DFT results

crystal  symmetry  system  theory  remark  highest zone-center phonon [cm⁻¹]
In<sub>5</sub>As<sub>4</sub>Sb  R3m  -  PET-MAD-S 1.6 (machine-learned potential)  without LO-TO splitting  224
InGa<sub>2</sub>AlN<sub>2</sub>As<sub>2</sub>  Pm  external pressure of 6 GPa  r2SCAN meta-GGA  without LO-TO splitting  591